DFT results

With BEEF-vdW, we obtain for Al2HfN2 (C2/m) an atomic volume of 11.5 A^3/atom.
Calculations on the Y-Ti-Fe compound YTi₂Fe₃ (P4/mmm) with mBEEF yield a calculated E_gap of 0.00 eV.
With PBEsol, we obtain for Ba3GeS4O (R3m) a mean clamped-ion dielectric constant of 4.959, a mean long-wavelength refractive index of 2.227 and a birefringence Δn (ne − no) of -0.197.
With r2SCAN, we obtain for LaCuSn (F-43m) a VRH Poisson's ratio of 0.284, a vL (polycrystal) of 4.088 km/s, a polycrystalline transverse sound velocity of 2.244 km/s and a Debye temperature from elastic constants of 253.3 K.
Calculations on Rb5AuI4 (I4/mmm) (+1.5% biaxial strain in the (001) plane, other dimensions held) with HISS yield a calculated direct band gap of 3.556 eV.
Calculations on potassium barium tantalum oxide (K₂BaTa₂O₇) (I4/mmm) (under an applied pressure of 16 GPa) with HSE06 yield a calculated E_gap of 3.69 eV.
Calculations on CdHgZnS3 (Cm) with DD-r2SCANH yield a calculated direct band gap of 2.005 eV.
Calculations on SrMo₂Si₂C (P4/mmm) with HSE06 yield a calculated E_gap of 0.00 eV.
Calculations on Ca2Pd2Cd (Immm) with MACE-MPA-0 (machine-learned potential) yield an atomic volume of 23.3 A^3/atom.
Calculations on the La-Sc compound La₄Sc (R3̄m) (under an applied pressure of 2 GPa) with r2SCAN (remark: without LO-TO splitting) yield an ω_max(Γ) of 153 cm⁻¹.
Calculations on the Mg-Ti-Ru-Ir compound MgTiRuIr (F4̄3m) with r2SCAN yield an atomic volume of 14.5 A^3/atom.
Calculations on the Co-Ni-Ag compound CoNi₂Ag (R3̄m) with PBEsol yield an atomic volume of 12.1 A^3/atom.
Calculations on Al4GeO8 (C2/m) (-2% uniaxial strain along [100]) with r2SCAN yield an ε(0) of 8.3.
With r2SCAN, we obtain for ordered Na₀.₅Li₀.₅SrCl₃ (R3) a conduction-band effective mass of 0.43 m_0.
With PET-OMat-S (machine-learned potential), we obtain for rubidium rhenium chloride (RbReCl₆) (R3̄) (using the CsReCl₆ cell parameters) a lowest optical phonon frequency at Γ (imaginary shown as negative) of 18.02 cm⁻¹.
With PBEsol, we obtain for the Ir-Mg-In compound Ir₄Mg₃In₅ (P4̄3m) an atomic volume of 20.5 A^3/atom.
Calculations on tin carbide (Sn₇C) (P4̄3m) with r2SCAN yield an atomic volume of 29.7 A^3/atom.
Calculations on B₈P₅Sb₃ (Pm) with PET-OMAD-S (machine-learned potential) yield a Debye temperature from elastic constants of 662.4 K.
Calculations on 10H-SiC (P3m1) (-0.5% equibiaxial strain in (101̄0)) with r2SCAN yield a calculated E_gap of 2.34 eV. Experiment gives unstrained SiC (6H) a band gap of 3.0 eV (approximate value).
Calculations on K2MgSnS4 (I-42m) (on the lattice of K2MgGeS4) with TM yield a calculated direct band gap of 2.988 eV.
With WC, we obtain for ordered Sc₀.₅In₀.₅N (R3̄m) (under an applied pressure of 10 GPa) an atomic volume of 11.4 A^3/atom.
With HSE06, we obtain for lanthanum lutetium oxide (LaLu₃O₆) (Pmn2₁) (+2% equibiaxial strain in (100)) a calculated E_gap of 3.88 eV.
With PET-OMat-S+D3(BJ) (machine-learned potential), we obtain for HgZn₅S₃Se₃ (P3m1) a formation energy from the elements of -0.63 eV atom⁻¹.
Calculations on LiScRhSb (F-43m) with PBEsol (remark: doubtful) yield an ε(0) of 27.7.